{"compound": "W5Mo7", "space_group": "P2/m, no. 10", "system": "neutral carbon in an interstitial position, 24-atom cell", "method": "PBEsol", "density of states within about 0.4 eV of the Fermi level [states/eV per atom]": 0.617}
{"compound": "Mg4Sb2N", "space_group": "I4/mmm, no. 139", "method": "r²SCAN", "density of states within about 0.4 eV of the Fermi level [states/eV per atom]": 0.375}
{"compound": "VMo3Ge5Si3", "space_group": "Pm, no. 6", "method": "r²SCAN", "density of states within about 0.4 eV of the Fermi level [states/eV per atom]": 0.258}
{"compound": "Fe7PtNi6", "space_group": "P4/mmm, no. 123", "method": "TASK", "density of states within about 0.4 eV of the Fermi level [states/eV per atom]": 0.627, "spin polarisation near the Fermi level [%]": -56.72, "largest spin moment on one atom [μB]": 3.102}